DFT results

Formula  Space group  System  Functional  Result
HfZrO4  Cmmm  +1.5% biaxial strain in the (100) plane, other dimensions held  PET-MAD-S 1.6 (machine-learned potential)  energy relative to the unstrained cell 10.06 meV/atom; mean in-plane stress, positive in tension 8.194 GPa
Hf3Si2  P4/mbm  -0.5% biaxial strain in the (001) plane  PET-OMat-S (machine-learned potential)  energy relative to the unstrained cell 0.790 meV/atom; mean in-plane stress, positive in tension -1.420 GPa
Cs2NaCdF6  Fm-3m  (001) in-plane biaxial strain of +3.6%, no out-of-plane cell relaxation  PET-MAD-S 1.6 (machine-learned potential)  energy relative to the unstrained cell 10.07 meV/atom; mean in-plane stress, positive in tension 2.336 GPa
Cs4TlCl5  I4  +1.2% uniaxial strain along [100]  r²SCAN  energy relative to the unstrained cell 0.348 meV/atom; uniaxial stress, positive in tension 0.228 GPa
LiHg2AlSe4  I-4  (110)-plane biaxial strain: +1%  PBEsol  energy relative to the unstrained cell 1.227 meV/atom; mean in-plane stress, positive in tension 0.768 GPa
Na2LaBiTeS3  Pm  +1% uniaxial strain along [001]  r²SCAN  energy relative to the unstrained cell 0.475 meV/atom; uniaxial stress, positive in tension 0.567 GPa
LaYMo2N6  Amm2  -2.25% biaxial strain in the (010) plane, other dimensions held  PBEsol  energy relative to the unstrained cell 13.89 meV/atom; mean in-plane stress, positive in tension -7.378 GPa
Sc2AlF9  P-3m1  (0001)-plane biaxial strain: -1.6%  PET-MAD-S 1.6 (machine-learned potential)  energy relative to the unstrained cell 2.641 meV/atom; mean in-plane stress, positive in tension -1.824 GPa
In4NPAs2  R3m  ε = +2% along [1-100], all other strain components zero  SevenNet-0 (machine-learned potential)  energy relative to the unstrained cell 2.589 meV/atom; uniaxial stress, positive in tension 1.621 GPa
Na3Ag2AuF6  C2/m  (001)-plane biaxial strain: +1.6%  SevenNet-0 (machine-learned potential)  energy relative to the unstrained cell 0.909 meV/atom; mean in-plane stress, positive in tension 0.498 GPa
Mg2Zn3S4Te  R3m  +0.75% biaxial strain in the (0001) plane  r²SCAN  energy relative to the unstrained cell 0.942 meV/atom; mean in-plane stress, positive in tension 0.879 GPa
MgWS4  P2/c  (100)-plane biaxial strain: -4.5%  BLYP  energy relative to the unstrained cell 29.10 meV/atom; mean in-plane stress, positive in tension -4.804 GPa
MgZn4SSe4  I-4m2  +2% uniaxial strain along [001]  r²SCAN+D4  energy relative to the unstrained cell 1.390 meV/atom; uniaxial stress, positive in tension 1.016 GPa
MgCu2HfTe4  I-42m  (001) in-plane biaxial strain of -3%, no out-of-plane cell relaxation  r²SCAN  energy relative to the unstrained cell 18.90 meV/atom; mean in-plane stress, positive in tension -3.611 GPa
rock-salt CaO  Fm-3m  +4.5% shear strain between [110] and [001]  optB86b-vdW  energy relative to the unstrained cell 6.566 meV/atom; shear stress 3.384 GPa
wurtzite-stannite MgCu2SiSe4  -  +1.2% [010] uniaxial strain  PBEsol  energy relative to the unstrained cell 0.620 meV/atom; uniaxial stress, positive in tension 0.771 GPa
ordered In0.6Al0.4P0.4As0.6  R3m  (0001)-plane biaxial strain: -0.5%  PBEsol  energy relative to the unstrained cell 0.540 meV/atom; mean in-plane stress, positive in tension -0.699 GPa
In4AlGaP2As4  Cm  (001)-plane biaxial strain: +0.75%  PET-MAD-S 1.6+D3(BJ) (machine-learned potential)  energy relative to the unstrained cell 1.162 meV/atom; mean in-plane stress, positive in tension 0.978 GPa
ordered Ga0.75Al0.25P0.25As0.75  Amm2  (001)-plane biaxial strain: +0.75%  PET-OMAD-S+D3(BJ) (machine-learned potential)  energy relative to the unstrained cell 0.768 meV/atom; mean in-plane stress, positive in tension 0.761 GPa
Si  Ia-3  (111)-plane biaxial strain: +1%  LDA  energy relative to the unstrained cell 2.036 meV/atom; mean in-plane stress, positive in tension 1.866 GPa
Cu2CdSnSSe3  Cm  +2% [010] uniaxial strain  r²SCAN+rVV10  energy relative to the unstrained cell 1.962 meV/atom; uniaxial stress, positive in tension 1.346 GPa
LaTeO3F  P-1  +0.5% [100] uniaxial strain  PET-OMat-S (machine-learned potential)  energy relative to the unstrained cell 0.128 meV/atom; uniaxial stress, positive in tension 0.430 GPa
Ge4RuP4  P1  (001)-plane biaxial strain: -3%  PET-MAD-S 1.6 (machine-learned potential)  energy relative to the unstrained cell 20.57 meV/atom; mean in-plane stress, positive in tension -6.225 GPa
ZnO  F-43m  -0.8% biaxial strain in the (110) plane  PBEsol  energy relative to the unstrained cell 1.378 meV/atom; mean in-plane stress, positive in tension -1.664 GPa
Ba2CuNiO4  C2/m  -3% biaxial strain in the (001) plane, other dimensions held  SevenNet-l3i5+D3(BJ) (machine-learned potential)  energy relative to the unstrained cell 19.27 meV/atom; mean in-plane stress, positive in tension -7.003 GPa
β-MoSi2  -  (10-10)-plane biaxial strain: -1.2%  BEEF-vdW  energy relative to the unstrained cell 6.353 meV/atom; mean in-plane stress, positive in tension -6.194 GPa
ZnAl2O4 spinel  Fd-3m  -2.25% [110] uniaxial strain  PBEsol  energy relative to the unstrained cell 4.307 meV/atom; uniaxial stress, positive in tension -6.516 GPa
LiSrP  P-6m2  (11-20)-plane biaxial strain: -2.4%  CHGNet 0.3.0 (machine-learned potential)  energy relative to the unstrained cell 6.086 meV/atom; mean in-plane stress, positive in tension -1.976 GPa
ordered SrMg0.5Zn0.5  P4/mmm  shear strain of +3.38% between the [100] and [001] directions  PET-OMat-S (machine-learned potential)  energy relative to the unstrained cell 2.265 meV/atom; shear stress 0.632 GPa
Ag2CdI4  I-42m  +2.4% biaxial strain in the (100) plane  OFR2  energy relative to the unstrained cell 1.596 meV/atom; mean in-plane stress, positive in tension 0.317 GPa
AgBiOSe  P4/nmm  +1.5% biaxial strain in the (110) plane  r²SCAN  energy relative to the unstrained cell 3.826 meV/atom; mean in-plane stress, positive in tension 2.089 GPa
Cu3Sn  P63/mmc  (11-20)-plane biaxial strain: +3%  PET-MAD-S 1.6 (machine-learned potential)  energy relative to the unstrained cell 11.04 meV/atom; mean in-plane stress, positive in tension 4.064 GPa